| Formula | Case | Functional | Remark | Result |
|---|---|---|---|---|
| BMe3 adsorbed on Ru(0001), with a full layer of H in fcc hollows | adsorbed as the whole molecule, 0.99 per square nanometre | r2SCAN+rVV10 | - | net Bader charge of the adsorbate -0.03 e; Φ(with adsorbate) − Φ(without adsorbate) -0.17 eV |
| trisilylamine adsorbed on bare α-Al2O3(0001) | adsorbed as the whole molecule, 0.73 per square nanometre | r2SCAN+rVV10 | at best metastable, as a reacted form is lower in r2SCAN+rVV10 | net Bader charge of the adsorbate 0.00 e; vacuum energy level shift on adsorption -0.04 eV |
| SiF4 adsorbed on bare α-quartz SiO2(0001), closed by siloxane bridges | coverage 0.70 per nm², intact | r2SCAN+rVV10 | - | net Bader charge of the adsorbate -0.01 e; vacuum energy level shift on adsorption 0.05 eV |
| H2 adsorbed on Mo(110) precovered with 4.5 N(CH3)2 per nm² | 1.12 nm² cell | rev-vdW-DF2 | it may split as it lands | net Bader charge of the adsorbate 0.00 e; change in surface work function after adsorption -0.01 eV; maximum harmonic vibrational wavenumber of the adsorbate 4279 cm^-1 |